Calculations on a Hf atom (bonded to 8 O at 2.06 to 2.54 Å; 2.7 Å from the defect's centre; 3.0 Å into the amorphous HfO2 from the interface) at interstitial H (charge +1; 1.9 Å into the amorphous HfO2 from the interface) in a stack of amorphous Al2O3 capped with amorphous HfO2 with HSE06 hybrid DFT (remark: one small model of the interface; includes a wider rearrangement of the stack) yield a net charge on Hf from ground-state IAO population analysis of 1.53 e.
With HSE06 hybrid DFT, we obtain for a Hf atom (bonded to 6 O at 1.95 to 2.42 Å; bonded to the added O; 1.0 Å into the amorphous HfO2 from the interface) at interstitial O (charge +1; spin moment 1 μB; 0.6 Å into the amorphous HfO2 from the interface) in a stack of amorphous HfO2 on amorphous SiO2 (remark: one small model of the interface; a lower structure may be missing) a net charge on Hf from ground-state IAO population analysis of 1.58 e.
With HSE06 hybrid DFT, we obtain for a Hf atom (bonded to 5 O at 1.90 to 2.23 Å and 1 Ga at 2.96 Å; 1.9 Å from the defect's centre; 1.9 Å into the amorphous HfO2 from the interface at the Ga face (0001) of GaN) at an O vacancy (charge 0; 2.5 Å into the amorphous HfO2 from the interface at the Ga face (0001) of GaN) in a stack of (0001) GaN capped with HfO2 (remark: one small model of the interface; atoms move off their sites) a net charge on Hf from ground-state IAO population analysis of 1.49 e.
With HSE06 on HSE06+D3(BJ) geometries, we obtain for a Hf atom (bonded to 5 O at 1.92 to 2.17 Å; 2.3 Å from the defect's centre; 6.7 Å into the amorphous HfO2 from the interface) at an O vacancy (charge 0; 5.2 Å into the amorphous HfO2 from the interface) in a stack of HfO2 (amorphous) on WS2 (monolayer) (remark: one small model of the interface) a net charge on Hf from ground-state IAO population analysis of 1.40 e.
With HSE06 hybrid DFT, we obtain for a Hf atom (bonded to 5 O at 1.98 to 2.43 Å; 2.0 Å from the defect's centre; 5.2 Å into the amorphous HfO2 from the SiO2/HfO2 interface nearest the channel's upper face) at an O vacancy (charge +1; spin moment 1 μB; 4.8 Å into the amorphous HfO2 from the SiO2/HfO2 interface nearest the channel's upper face) in a stack of HfO2/SiO2 on Si(110) (remark: one small model of the interface) a net charge on Hf from ground-state IAO population analysis of 1.26 e.